Simulation summary

- (010)-oriented Nb3BiSbTe5 surface (Fmm2): r2SCAN+rVV10 (remark: may be polar) γ_surf 1.01 J/m²
- CaTi2O5 (Pmmn), (111) surface: r²SCAN γ_surf 0.96 J/m²
- (0001)-oriented W15O50P2 surface (R-3): r²SCAN γ_surf 0.12 J/m²
- K3Pb5ThF17 (Pm), (10-1) surface: r²SCAN γ_surf 0.33 J/m²
- (10-10)-oriented HgPd surface (P6_3/mmc): r²SCAN γ_surf 0.71 J/m²
- (011)-oriented TlGeTe2 surface (P2_1/c): r2SCAN+rVV10 γ_surf 0.23 J/m²
- (310)-oriented Ru3TaC surface (Pm-3m): r2SCAN+rVV10 γ_surf 2.47 J/m²
- (111)-oriented ordered Ta0.5Nb0.5Ni3 surface (P4/mmm), no spin: r²SCAN γ_surf 2.75 J/m²
- Sr2YIrO6 (P21/c), (11-3) surface: r²SCAN (remark: perhaps lowered by a distortion) γ_surf 1.32 J/m²
- (11-23)-oriented CsRuC3N3 surface (R3m): r2SCAN+rVV10 (remark: may be polar) γ_surf 0.97 J/m²
- (001)-oriented VNb4C5 surface (I4/m): r²SCAN γ_surf 1.49 J/m²
- Ga2Al4O9 (P-3c1), (11-23) surface: r²SCAN γ_surf 1.93 J/m²